{"compound": "CdTe", "system": "[110]–[001] shear strain: +1.5%", "method": "Stillinger-Weber (force field)", "strain energy [meV atom⁻¹]": 0.429, "shear stress component [GPa]": 0.266}
{"compound": "CuGaO2", "space_group": "R3m", "system": "+2.25% uniaxial strain along [11-20], other dimensions held", "method": "MACE-MPA-0 (machine-learned potential)", "strain energy [meV atom⁻¹]": 3.774, "uniaxial stress (tension positive) [GPa]": 4.230}